Simulation summary

BeHgCdTe₃ in Imm2 by GAM → mean electron effective mass 0.05 electron masses
Cd₃Mg₂SeTe₄ in I4̄m2 by PBEsol+U → mean electron effective mass 0.09 electron masses
Cd2ZnTe3 in Cmc21 by PBEsol → mean electron effective mass 0.07 electron masses
LuFClI in R3m by HSE06+D3(BJ) → mean electron effective mass 0.65 electron masses
Rb₂BeCdAs₂ in P4̄m2 by r²SCAN → mean electron effective mass 0.24 electron masses
Cd₃Hg₂S₄Te in Imm2 by r2SCAN+D4 → mean electron effective mass 0.06 electron masses
SrInGeH in P3m1 by PBEsol → mean electron effective mass 0.24 electron masses
Ba₃CaSbTe₂Cl in Immm by AM05 → mean electron effective mass 0.32 electron masses